Simulation summary

crystal; space group; theory; D_calc [g cm⁻³]; ΔE vs. competing phases [meV/atom]; cohesive energy [eV atom⁻¹]
Zn5SeS4; I-4; r2SCAN; 4.40; 4; 3.12